DFT results

PBEsol+DMFT gives Ni2Co3 [I4/mmm] (on the lattice of Rh2Co3) a computed VBM–CBM gap of 0.00 eV.
When unstrained SnO2 (rutile, P42/mnm) is measured, the band gap is 3.59 eV. GGA-PBEsol predicts that cassiterite (SnO2) (-2.25% biaxial strain in the (100) plane, other dimensions held) has a computed VBM–CBM gap of 1.51 eV.
GGA-PBEsol gives Zn2Ge3 [C2/m] a computed VBM–CBM gap of 0.00 eV.
Experiment gives unstrained TeO2 (α, P41212) an optical gap of 3.75 eV. HSE predicts that paratellurite (TeO2) (+3% biaxial strain in the (001) plane) has a computed VBM–CBM gap of 3.89 eV.